First-principles data

r2SCAN ΔSCF on r2SCAN+rVV10 geometries run on uncovered (111) face of copper, Cl atom (in Cl4Mo; bonded to Mo, and to Cu of the surface; one of 2 alike) of the adsorbed product of the step MoCl5 → MoCl4* + Cl*, surface coverage 1.14 nm⁻² (remark: its lab check passed, but had no case like this; the product may have lower forms) finished: core-level Cl 2p3/2 binding energy (from the Fermi level, calibrated to one measured line) = 198.31 eV
HSE06-D3(BJ) on r2SCAN+rVV10 geometries run on an antiparallel bilayer of ZrSe2 sliding from AbC AcB to AbC BaC stacking, under a vertical pressure of 4 GPa, sites lettered from the bottom, anions in capitals (remark: not checked against measurements) finished: change in the electrostatic potential step (vacuum above minus below) = -141.5 mV, switchable 2D polarization (half the magnitude of the change in the vertical dipole per area) = 0.627 pC/m